DFT results

DD-PBE0 on HSE06 geometries run on m-zirconium dioxide, Sr(Zr)–Ta(Zr) pair, charge 0, spin 1/2, about C1 symmetry, nucleus: Zr with 7 O at 1.98 to 2.47 Å, 2.1 Å from the atom with the most spin (remark: this charge is never the stable one; the isotropic part lacks core polarization) finished: ⁹¹Zr dipolar hyperfine term T (A∥ = a_iso + 2T) = -0.95 MHz